First-principles data

CuSnO2 (P4/nmm), (100) surface, 5.7 Å film
functional: DFT (PBE)
density of states N(E) averaged over approximately EF ± 0.2 eV: 0.388 states/eV per atom